Computed values

Within r²SCAN ΔSCF on r²SCAN+rVV10 geometries, a C atom (bonded to 3 C and Y; one of 3 alike) of intact adsorbed Y(MeCp)3 on SiO$_{2}$(101) (α-cristobalite, single SiOH: 4.9 nm⁻²) (surface coverage 0.61 nm⁻²) (remark: not checked against measurements) is found to have a core-level C 1s binding-energy shift (relative to C bonded to 3 C and Y in gaseous Y(MeCp)3) of -0.49 eV, an initial-state part of the C 1s shift (relative to C bonded to 3 C and Y in gaseous Y(MeCp)3) of 0.12 eV and a final-state (screening) part of the C 1s shift (relative to C bonded to 3 C and Y in gaseous Y(MeCp)3) of -0.61 eV.